According to revPBE, MnP-type IrSi(001) (space group No. 62) (9.5 Å thick layer) has an electronic DOS in a window of about ±0.2 eV centered on the Fermi energy of 0.534 states/eV per atom.
According to PET-MAD-S 1.6 (machine-learned potential), Hg2AsI (space group R3m) has a modulus of rigidity (Hill average) of 7.62 GPa, a Young's modulus (Voigt–Reuss–Hill average) of 20.89 GPa, an elastic constant C11 of 54.24 GPa, an elastic constant C12 of 31.42 GPa, an elastic constant C13 of 10.14 GPa and an elastic constant C33 of 39.99 GPa.